Task: estimate the r2SCAN+rVV10//rev-vdW-DF2 result for the dissociation step *C₂H₅ → *CH₃ + *CH₂ on the (100) facet of Rh (remark: the same calculation in rev-vdW-DF2 missed its lab check).
Answer: activation barrier from the adsorbed reactant 1.05 eV

Q: What does hybrid DFT (HSE06) give for V_O near the amorphous-Al₂O₃/ZnO(112̄0) interface (site in the amorphous Al₂O₃ film, 5.3 Å off interface 1, CN = 3 (Al)) (remark: one site in one model; one charge is only metastable; not converged with the cell's size; this method missed its lab check)?
A: The transition level above valence band of ZnO (+1/0) is 2.66 eV, the transition level below conduction band of ZnO (+1/0) is -0.14 eV, the transition level above valence band of amorphous Al2O3 (+1/0) is 2.74 eV and the transition level below conduction band of amorphous Al2O3 (+1/0) is 2.70 eV.

Q: What does r2SCAN + T-matrix give for Moᵢ in diamond cubic elemental silicon (uncharged) (remark: not checked against measurements)?
A: The lowest resonant phonon-scattering frequency (sharp or broad, from the scattering phase shifts) is 6.4 THz.

Q: What does DD-r2SCAN give for Sb on Ga's site in zinc-blende GaP (F-43m) (net spin 1 μB at charge +1 and 0 μB at charge 0) (remark: other motions may carry the capture; such barriers missed their lab check, and real ones can be far lower)?
A: The Marcus capture barrier (electron capture at charge +1) is 0.44 eV.

Q: What does DFT (r2SCAN) give for intergranular diffusion of sulfur along the Σ5(310)[001] symmetrical tilt boundary of bcc molybdenum (remark: this method missed its lab check)?
A: The segregation energy from its most stable site in bulk Mo (negative if bound) is -2.25 eV.

Q: What does ωB97M-V//ωB97X-D3(BJ) give for the bimolecular oxidative-addition reaction between Ru(CH₂CHCH₂)₂(g) and H₂O(g) producing RuH(CH₂CHCH₂)₂(OH)(g) (remark: this method missed its lab check on activation energies)?
A: The activation enthalpy at 298 K (from separated reactants, singlet path) is 36.2 kJ/mol.

Task: estimate the DFT (r2SCAN) result for Ga_Si at the C-core Lomer edge dislocation in SiC (carborundum) (#216) (Burgers vector 1/2⟨110⟩, line along ⟨110⟩, glide plane (001), core structure: 5/7 ring, one defect per 12.3 Å of line) (remark: the crystal between the cell's cores is strongly sheared).
Answer: distance from Ga to its nearest atom (in the bulk, charge -1) 2.00 Å and Löwdin charge of Ga (in the bulk, charge -1) 0.53 e

Task: estimate the DFT (r2SCAN) result for Sb substituting for Si at the coincidence interface of B20 CoSi(001) with N-terminated TiN(111) (substituting for Si 1.0 Å from the interface plane, one solute atom per 1.15 nm², matched at 6:15 surface cells, rotated by 0°, TiN strained by 1.5% and -2.4%) (remark: not checked against measurements; an idealized interface, with no sites tried inside the TiN; r2SCAN probably overstates its magnetism; may not be fully relaxed; the host has moments that may be an artifact; the interface was relaxed in a higher electronic state).
Answer: segregation energy from a substitutional site in bulk CoSi (negative if bound) -1.52 eV

Q: What does r2SCAN+rVV10 give for SiH₂Cl₂ on the bare, symmetric-dimer (2×1)-reconstructed diamond(100) surface (intact molecule, surface coverage 0.99 nm^-2) (remark: this method missed its lab check; a lower magnetic state wasn't used; at best metastable, as a reacted form is lower in r2SCAN+rVV10)?
A: The adsorption energy (negative if bound) is -0.41 eV.

Task: estimate the harmonic transition-state theory on optB88-vdW//rev-vdW-DF2 result for Al(CH₃)₂Cl* → Al(CH₃)Cl* + CH₃* on PF₃-precovered (3.3 nm⁻²) Al/Co-terminated CoAl(110) (A = 0.91 nm²) (remark: the same calculation in rev-vdW-DF2 missed its lab check on clean surfaces' barriers; an adsorbate has partly split; may be too fast, as any rise to the separated fragments isn't counted).
Answer: log10 of the forward rate constant in s⁻¹ (200 °C) 10.3, log10 of the forward rate constant in s⁻¹ (300 °C) 10.6 and log10 of the forward rate constant in s⁻¹ (400 °C) 10.8

Task: estimate the transition-state theory on RPBE//r2SCAN+rVV10 result for the reaction O-H* + O-Fe(C5H5)* → (O)2Fe* + CpH (later ligand exchange; following O-H* + FeCp2 → O-Fe(C5H5)* + CpH; the grafted Fe is bonded to one O and one OH of the surface) on a-SiO₂ with 4.1 OH/nm² (surface supercell of 1.45 nm²) (remark: r2SCAN+rVV10 missed its lab check on barriers; a spin crossing wasn't calculated; a structure isn't fully relaxed; may be largely strain; one patch of a glass that a learned potential made; the path was followed in a higher electronic state).
Answer: log10 of the rate constant of crossing the barrier in s⁻¹ (100 °C) -7.7, log10 of the rate constant of crossing the barrier in s⁻¹ (200 °C) -3.5, log10 of the rate constant of crossing the barrier in s⁻¹ (300 °C) -0.8 and log10 of the rate constant of crossing the barrier in s⁻¹ (400 °C) 1.1

Q: What does r2SCAN with semicore states give for an O atom (bonded to 1 In and 3 Zn at 1.99 to 2.21 Å) in amorphous mixed oxide of indium, gallium and zinc in the atomic proportions 1:1:4 (quenched structure 6, no defects) (remark: such values missed their lab check; a learned potential made the glass)?
A: The quadrupole coupling C_Q of ¹⁷O is -2.73 MHz.

Q: What does optB88-vdW//rev-vdW-DF2 give for the reaction RuCl2(CO)3* → RuCl(CO)3* + Cl* on Al-terminated RuAl(100) precovered with 14.9 Al per nm² (1.07 nm² cell) (remark: the same calculation in rev-vdW-DF2 missed its lab check on clean surfaces' barriers; it may split as it lands; the layer is metastable; a lower path, on which other bonds change too, may exist)?
A: The activation barrier from the adsorbed reactant is 0.70 eV.

Q: What does HSE06 (relaxed in HSE06) + transition-state theory with r2SCAN prefactors give for oxygen vacancy in amorphous In–Ga–Zn–O (In:Ga:Zn = 1:2:1) (171-atom cell, configuration 3) (remark: a learned potential made the glass; not checked against measurements; corrected for the glass's own relaxation)?
A: The log10 of the defect's diffusivity in cm²/s (charge +2, at 100 °C) is -22.4.

Task: estimate the HSE06 ΔSCF on r2SCAN+rVV10 geometries result for a surface Zr atom (bonded to 6 O, and to Br of the adsorbate; 1.5 Å below the adsorbate-free surface's top heavy atom; one of 2 alike) beside the adsorbed product of the step O-H* + ZrBr4 → O-ZrBr3* + HBr on hydroxylated monoclinic ZrO₂(1̄11) surface (4.5 bridging OH/nm²) (coverage 0.75 × 10¹⁴ cm⁻²) (remark: its lab check passed, but had no case like this; its calibration, in a metal, may not carry over; the product may have lower forms; less sure for a transition metal in a compound).
Answer: core-level Zr 3d5/2 binding energy (from the vacuum level of the adsorbate-free surface, calibrated to one measured line) 185.93 eV

Task: estimate the transition-state theory on PBEsol result for one adsorbed H atom on an Ir(110) substrate (remark: the same calculation in r2SCAN+rVV10 missed its lab check on barriers).
Answer: rate per path of hopping in the easiest direction (25 °C) 4.2e+10 s⁻¹, rate per path of hopping in the easiest direction (100 °C) 1.4e+11 s⁻¹ and rate per path of hopping in the easiest direction (250 °C) 5.9e+11 s⁻¹

Task: estimate the DFT (r2SCAN) result for an O atom (bonded to 1 In and 3 Zn; 3.20 Å from the defect) at an O vacancy holding one H (charge -1; as H on metal; the missing O was bonded to 1 In and 2 Zn; nearest metals Zn at 1.7 Å, Zn at 1.9 Å, In at 2.1 Å, Zn at 3.3 Å and Zn at 3.5 Å) in amorphous In-Zn-O with In:Zn = 1:1 (remark: such values missed their lab check; a learned potential made the glass; it may ionize in a larger cell; metals trap two of the electrons, and in HSE06 such forms are almost never as stable as charge +1; the sign means little, as η is near 1).
Answer: quadrupole coupling C_Q of ¹⁷O 2.00 MHz and field-gradient asymmetry η 0.95

Q: What does r2SCAN with half a core hole give for an O atom (neighbours Ga at 1.85 Å (which has 5 O), Ga at 1.87 Å (5 O), In at 2.21 Å (5 O)) in amorphous In-Ga-Zn oxide (In:Ga:Zn = 2:3:1) (defect-free, quenched sample 8, 1 eV broadening, energy scale calibrated to ZnO's measured peak) (remark: not checked against measurements; a learned potential made the glass)?
A: The peak cross-section of the O K-edge absorption (1st of 3 peaks) is 0.86 Mb, the peak cross-section of the O K-edge absorption (2nd of 3 peaks) is 1.61 Mb and the peak cross-section of the O K-edge absorption (3rd of 3 peaks) is 0.36 Mb.

Task: estimate the hybrid DFT (HSE06) result for a Zn_In-Mg_In pair in bixbyite indium sesquioxide (charge -1, spin 1/2, on the In site with 6 O at a mean 2.18 Å and the In site with 6 O at a mean 2.19 Å, about C1 symmetry, nucleus: O with 2 In at 2.17 to 2.26 Å and 1 Mg at 2.18 Å, with the most spin) (remark: this charge is never the stable one).
Answer: net p spin on the atom (in its PAW sphere) 0.688 electrons

Q: What does DFT-PBEsol give for interfacial Ni at coincident Rh(111)/w-AlN(0001̄) (N-terminated) (interfacial solute density of one atom per 0.75 nm², 4:3 surface cells in coincidence at 30°, AlN side strained by -0.1% and -0.1%) (remark: the same calculation in r2SCAN missed its lab check; an idealized interface, with no sites tried inside the AlN; includes a transfer of charge that parted faces wouldn't have)?
A: The Rice-Wang change in the work of separation per solute atom (negative if embrittling) (solute on the AlN fracture surface) is -0.69 eV.

Q: What does rev-vdW-DF2 with HSE06 band edges give for Asᵢ in Ge4 S3 Se1 (#2) (chemically ordered alloy, elemental reservoirs (Δμi = 0 for all species)) (remark: a lower state may be missing; not checked against measurements)?
A: The formation energy with Fermi level in mid gap is 1.40 eV and the most stable charge with Fermi level in mid gap is -1 e.

Q: What does r2SCAN molecular dynamics give for one impact of a neutral 25 eV Ar atom on bare amorphous Al2O3 (incident along the normal, aimed at a point 0.1 Å from the highest Al atom, on a line that passes 0.10 Å from Al 0.5 Å below the top and 1.69 Å from O at the top, slab at 0 K, depths below the host's highest atom, negative above it) (remark: one trajectory, not a mean; a learned potential made the glass)?
A: The kinetic energy of the projectile (at 1.2 fs) is 25.03 eV, the kinetic energy of the projectile (at 7.1 fs) is 25.03 eV, the kinetic energy of the projectile (at 13 fs) is 24.78 eV, the kinetic energy of the projectile (at 19 fs) is 22.44 eV, the kinetic energy of the projectile (at 25.9 fs) is 6.23 eV and the kinetic energy of the projectile (at 27.4 fs) is 3.30 eV.

Q: What does DD-PBE0 on HSE06 geometries give for Ag on Zn's site next to Si on Zn's site in wurtzite ZnO (P63mc) (charge +2, spin 1/2, about C1 symmetry, nucleus: Si with 4 O at 1.63 to 1.67 Å, part of the defect, 3.59 Å from the atom with the most spin) (remark: the isotropic part lacks core polarization)?
A: The isotropic ²⁹Si hyperfine coupling a is 0.06 MHz and the axial ²⁹Si hyperfine coupling b (A∥ = a + 2b) is -0.21 MHz.

Task: estimate the rev-vdW-DF2 with HSE06 band edges result for Ta_Zr in PbZrO₃ (lead zirconium oxide) (#55) (using elemental reference phases for the atomic chemical potentials) (remark: not checked against measurements).
Answer: formation energy with Fermi level in mid gap 0.78 eV and most stable charge with Fermi level in mid gap 1 e

Task: estimate the r2SCAN on HSE06 geometries result for N on B's site in BN (F-43m) (charge -1, spin 1/2, about Cs symmetry, nucleus: B with 4 N at 1.55 to 1.61 Å, 3.11 Å from the atom with the most spin, mean of 2 alike) (remark: in a test radical the isotropic part was over 25% off the all-electron value).
Answer: isotropic ¹¹B hyperfine coupling a 4.64 MHz and axial ¹¹B hyperfine coupling b (A∥ = a + 2b) 1.43 MHz

Task: estimate the ωB97M-V/SMD//B3LYP-D4 with 12 explicit outer waters and a learned potential's vibrations result for the aqueous conversion of [Sc(C6H6O7)(H2O)4]⁺ (pentagonal bipyramidal, singlet, ligand bound by 1 alcohol OH and 2 carboxyl O, protonated at carboxyl O and coordinated alcohol O) to [Sc(C6H6O7)(H2O)5]⁺ (square antiprismatic, singlet, ligand bound by 1 alcohol OH and 2 carboxyl O, protonated at carboxyl O and coordinated alcohol O) (balanced by liquid water; ligand, in any protonation state: citrate) (remark: not checked against measurements; unsure by about 10 kJ/mol).
Answer: standard Gibbs energy change at 25 °C 20.0 kJ/mol

Task: estimate the ωB97M-V//ωB97X-D3(BJ) result for the gas-phase reaction Al(CH₃CH(CH₃)O)(CH₃)Cl + HCl → Al(CH₃CH(CH₃)O)Cl₂ + CH₄ (remark: this method missed its lab check on activation energies).
Answer: activation enthalpy at 298 K (from separated reactants, singlet path) 17.4 kJ/mol

Q: What does G0W0@ωB97X-D3(BJ)//ωB97X-D3(BJ) give for gaseous Zr(OiPr) (name: isopropoxozirconium) (remark: not checked against measurements)?
A: The binding energy of occupied level 13 (counted from the highest, with levels of like energy grouped) is 24.7 eV, the binding energy of occupied level 14 (counted from the highest, with levels of like energy grouped) is 30.2 eV, the binding energy of occupied level 15 (counted from the highest, with levels of like energy grouped) is 36.4 eV and the binding energy of occupied level 16 (counted from the highest, with levels of like energy grouped) is 37.7 eV.

Task: estimate the transition-state theory on HSE06-D3(BJ)//r2SCAN+rVV10 result for the etch step (*Si)SiF3 + *Ge-F → *Si-*Ge + SiF4(g), where the two that stay were already bonded before the step (SiF4 leaving, with a neighbour's F; once the site has reacted with 2 F2) on Si₀.₅Ge₀.₅(100)-2×1 with one F saturating the dangling bond of each dimer atom (site: Si, initial bonds (Å): F 1.56, F 1.58, F 1.60, Si 2.33, bond broken: 2.33 Å, cell area: 1.22 nm²) (remark: r2SCAN+rVV10 missed its lab check on barriers; one random arrangement of the alloy).
Answer: log10 of the rate constant of crossing the barrier in s⁻¹ (25 °C) -4.1, log10 of the rate constant of crossing the barrier in s⁻¹ (250 °C) 3.1 and log10 of the rate constant of crossing the barrier in s⁻¹ (600 °C) 6.9

Q: What does r2SCAN+rVV10 give for a 3-atom Bi cluster on bare MgO(100) (unreacted with the surface) (remark: this method missed its lab check; the heaped form may be barely stable, or a saddle; the flat form isn't level)?
A: The energy of the heaped or upright form less the flat-lying form is 0.48 eV.

Task: estimate the hybrid DFT (HSE06) result for Nb_Ga in beta-gallia (charge +1, spin 1/2, on the Ga site with 6 O at a mean 2.00 Å, about Cs symmetry, nucleus: O with 2 Ga at 1.88 Å and 1 Nb at 1.97 Å, 1.97 Å from the atom with the most spin).
Answer: net p spin on the atom (in its PAW sphere) -0.012 electrons

Q: What does PBEsol + SOC + Landauer transport give for B at the Σ3 (112)[11̄0] coherent twin boundary in bcc W (interstitial site, solute coverage 1.36 atoms/nm²) (remark: the same calculation in r2SCAN missed its lab check on pure metals' clean boundaries; may not be converged)?
A: The specific resistance added to the clean boundary's is -0.030 fΩ m², the specific resistance is 1.15 fΩ m², the mean electron reflection probability is 47.5 % and the Landauer conductance per area is 0.4110 ×10¹⁵ S/m².